DFT results

We ran r2SCAN+rVV10 on fcc Cu(100)/antiferroelectric PbZrO₃(001) and found that its shortest distance across the interface is 1.99 Å and its dipole potential step across the interface is 1.47 eV.
We ran r2SCAN+rVV10 on tetragonal SrWO₄(001)/cubic Cu₃TaS₄(100) and found that its shortest distance across the interface is 2.00 Å.
We ran r2SCAN on the (100) surface of MgZr3O in Pm-3m and found that its surface energy is 1.4 J m⁻².
We ran HSE06 + SOC on the In₀.₃₇₅Ga₀.₆₂₅As/In₀.₃₁₂₅Al₀.₆₈₇₅As heterojunction on a (001) In₀.₃₇₅Ga₀.₆₂₅As substrate and found that its band offset CBM(In₀.₃₁₂₅Al₀.₆₈₇₅As) − CBM(In₀.₃₇₅Ga₀.₆₂₅As) is 0.760 eV, its band offset VBM(In₀.₃₇₅Ga₀.₆₂₅As) − VBM(In₀.₃₁₂₅Al₀.₆₈₇₅As) is 0.348 eV, its theoretical energy gap of In₀.₃₇₅Ga₀.₆₂₅As is 0.743 eV and its theoretical energy gap of In₀.₃₁₂₅Al₀.₆₈₇₅As is 1.85 eV.
We ran PBE0 on rhombohedral NH₄NaLi₂Lu₃Be₂F₁₇ in R3 and found that its theoretical band gap is 9.4 eV.
When face-centered cubic Pd(100)/B1 NdTe(100) is calculated with r2SCAN+rVV10, the ideal work of separation is 2.86 J m⁻², the shortest distance across the interface is 2.53 Å and the ΔΦ (Pd relative to NdTe) is 2.09 eV.
We ran HSE06 with r2SCAN's spin-orbit shift on the 2D heterostructure PtO₂/MoSi₂N₄ and found that its theoretical energy gap of MoSi₂N₄ is 2.40 eV and its theoretical energy gap of PtO₂ is 3.43 eV.
When TiSi₂(010) [Cmcm]/cubic TiCoSb(110) is calculated with r2SCAN+rVV10, the shortest distance across the interface is 2.46 Å and the dipole potential step across the interface is 0.304 eV.
When Pm-3m HfRu(111) on P6/mmm SrPd5(0001) is calculated with r2SCAN+rVV10, the ideal work of separation is 4.47 J m⁻², the shortest distance across the interface is 2.46 Å and the ΔΦ (HfRu relative to SrPd₅) is -1.74 eV.
We ran r2SCAN+rVV10 with HSE06 band edges on the cubic Rb₂O(111)/rhombohedral RbHoO₂(0001) heterointerface (remark: 4f levels left out) and found that its band offset VBM(Rb₂O) − VBM(RbHoO₂) is 0.229 eV and its band offset CBM(Rb₂O) − CBM(RbHoO₂) is -2.09 eV.
We ran r2SCAN+rVV10 on Fm-3m Cu(110) on I4/mmm PbF4(001), fit 2 (remark: this method failed a lab check: work of separation) and found that its ideal work of separation is 3.75 J m⁻².
We ran r2SCAN+rVV10 on cubic Ir(100)/cubic SrO(100) and found that its shortest distance across the interface is 1.98 Å and its dipole potential step across the interface is 2.82 eV.
When BL VC₄O₄F(H₂O)₂ is calculated with r2SCAN+rVV10, the W_sep is 0.391 J m⁻², the tangential interface stiffness (K_t) is 45.9 GPa/nm and the vertical gap between the layers' outermost atomic centres is 0.373 Å.
When Mo(110) on Sc2Si2O7(110) (thortveitite structure) is calculated with r2SCAN+rVV10, the equilibrium interfacial distance d_0 is 1.88 Å.
When the In₀.₂₅Ga₀.₇₅As₀.₃₁₂₅Sb₀.₆₈₇₅/In₀.₁₈₇₅Al₀.₈₁₂₅As₀.₂₅Sb₀.₇₅ heterojunction on a (001) InAs substrate is calculated with HSE06 + SOC, the band offset CBM(In₀.₁₈₇₅Al₀.₈₁₂₅As₀.₂₅Sb₀.₇₅) − CBM(In₀.₂₅Ga₀.₇₅As₀.₃₁₂₅Sb₀.₆₈₇₅) is 0.771 eV, the band offset VBM(In₀.₂₅Ga₀.₇₅As₀.₃₁₂₅Sb₀.₆₈₇₅) − VBM(In₀.₁₈₇₅Al₀.₈₁₂₅As₀.₂₅Sb₀.₇₅) is 0.355 eV, the theoretical energy gap of In₀.₂₅Ga₀.₇₅As₀.₃₁₂₅Sb₀.₆₈₇₅ is 0.336 eV and the theoretical energy gap of In₀.₁₈₇₅Al₀.₈₁₂₅As₀.₂₅Sb₀.₇₅ is 1.46 eV.
We ran r2SCAN+rVV10 with HSE06 band edges on hexagonal Ti₂InN(0001)/tetragonal ZnGa₂S₄(100) (remark: this method failed a lab check: a barrier's change between two metals on one substrate) and found that its Φ_Bn is 1.98 eV and its Φ_Bp is 1.59 eV.
We ran r2SCAN+rVV10 with HSE06 band edges on the 2D heterostructure Sb₂Te₂Se/antimonene (remark: this method failed a lab check: barrier for holes) and found that its band offset VBM(antimonene) − VBM(Sb₂Te₂Se) is 0.306 eV.
We ran r2SCAN+rVV10 on cubic NaBr(100)/rhombohedral CuAlO₂(011̄2) and found that its ideal work of separation is 0.411 J m⁻², its shortest distance across the interface is 2.64 Å and its dipole potential step across the interface is -0.386 eV.
When the AgNbO₃/CaSn₀.₅Ge₀.₅O₃ heterojunction on a (001) CaSn₀.₅Ge₀.₅O₃ substrate is calculated with a dielectric-dependent hybrid + SOC, the band offset VBM(AgNbO₃) − VBM(CaSn₀.₅Ge₀.₅O₃) is 1.63 eV, the theoretical energy gap of AgNbO₃ is 1.99 eV and the theoretical energy gap of CaSn₀.₅Ge₀.₅O₃ is 4.91 eV.
When fcc Cu(111)/orthorhombic YGe(010) is calculated with r2SCAN+rVV10, the ideal work of separation is 2.62 J m⁻², the shortest distance across the interface is 2.41 Å and the ΔΦ (Cu relative to YGe) is 0.594 eV.
When Ti3SnN in Pm-3m is calculated with r2SCAN, the maximum local magnetic moment is 0.58 μ_B, the magnetization is 0.45 T, the magnitude of the spin polarisation P at the Fermi energy is 30 % and the min(E_non-FM) − E_FM is 14 meV per magnetic atom.
We ran r2SCAN+rVV10 on P-3m1 CaI2(0001) on P-421m BaS3(101) and found that its ideal work of separation is 0.241 J m⁻², its shortest distance across the interface is 2.87 Å and its dipole potential step across the interface is 0.294 eV.
We ran r2SCAN on TaIr6Ga in Fm-3m and found that its modulus of rigidity is 155 GPa and its modulus of elasticity in tension is 401 GPa.
When the BiAl₀.₇₅Sc₀.₂₅O₃/NaSbO₃ heterojunction on a (001) SrTiO₃ substrate is calculated with a dielectric-dependent hybrid + SOC, the band offset VBM(BiAl₀.₇₅Sc₀.₂₅O₃) − VBM(NaSbO₃) is 1.72 eV, the theoretical energy gap of BiAl₀.₇₅Sc₀.₂₅O₃ is 2.89 eV and the theoretical energy gap of NaSbO₃ is 3.31 eV.
We ran r2SCAN on α-quartz silica and found that its misfit strain for the best symmetry-preserving match to 4H-SiC(0001) is 8.3 %, its minimum coincidence cell area A_min on 4H-SiC(0001) for a misfit of at most 2% is 131 Å², its ε_misfit on 4H-SiC(0001) (best simple match with symmetry retained) is 8.3 % and its lattice mismatch strain on 4H-SiC(0001) (best simple match) is 8.3 %.
We ran r2SCAN+rVV10 on tetragonal TiAl₃(001)/B1 MgO(100) (remark: this method failed a lab check: work of separation) and found that its ideal work of separation is 0.776 J m⁻².
We ran r2SCAN+rVV10 with HSE06 band edges on the orthorhombic AlGaN₂(100) [wurtzite (11-20)]/monoclinic BiO₂(100) heterointerface and found that its band offset VBM(AlGaN₂) − VBM(BiO₂) is 1.00 eV and its band offset CBM(AlGaN₂) − CBM(BiO₂) is 3.08 eV.
When P63/mmc Hf(10-11) on Pnma SrHfO3(001) is calculated with r2SCAN+rVV10, the shortest distance across the interface is 2.12 Å and the dipole potential step across the interface is 1.67 eV.
We ran r2SCAN+rVV10 on 1L PtSe₂ supported on TaS₂ and found that its unrelaxed W_sep is 0.301 J m⁻², its monolayer–substrate separation is 3.25 Å, its contact work function is 6.14 eV and its vacuum level (VL) shift due to the added sheet is -0.415 eV.
When I-4 Zr3Te(110) on Fm-3m Rb2Se(110) is calculated with r2SCAN+rVV10, the shortest distance across the interface is 2.72 Å and the dipole potential step across the interface is 1.84 eV.
We ran HSE06 on cubic InMgF₃ in Pm3̄m and found that its HSE06 hole DOS mass is 3.03 m0, its p-type Fermi surface complexity factor calculated with the HSE06 hybrid functional is 3.3, its m_h* in the lightest direction (HSE06) is 1.38 m0, its HSE06 hole effective mass along the heaviest direction is 1.38 m0, its assured p-type complexity factor at the HSE06 level is 3.3 and its assured valence-band density of states effective mass at the HSE06 level is 3.03 m0.
When cubic TaC(100)/CrB-type TaB(010) is calculated with r2SCAN+rVV10, the ideal work of separation is 6.38 J m⁻², the shortest distance across the interface is 2.10 Å and the ΔΦ (TaC relative to TaB) is -0.690 eV.